DFT results

amorphous SiO2 surface with 1.4 free OH/nm², etch step (*O)3SiF + HF(g) + NH3(g) → (*O)2SiF2 + *OH + NH3(g) (HF breaking the Si-O back bond, with NH3 as the proton's relay), site: Si, initial bonds: F 1.58 Å, O 1.63 Å, O 1.63 Å, O 1.65 Å, bond broken: 1.65 Å, cell area: 1.45 nm²
functional: rev-vdW-DF2//r²SCAN+rVV10
remark: not checked against measurements; one patch of a glass that a learned potential made; one site of one small amorphous model; the surface is metastable, as it has a lower form
pre-reaction coadsorption energy of the two molecules (negative values indicate binding): -1.24 eV
net energy change from isolated reactants to isolated products: -1.79 eV
net energy change from separated reactants to separated products at the best site located: -1.83 eV
ΔE (separated reactants → adsorbed products): -2.37 eV
desorption energy E_des of the volatile product: 0.58 eV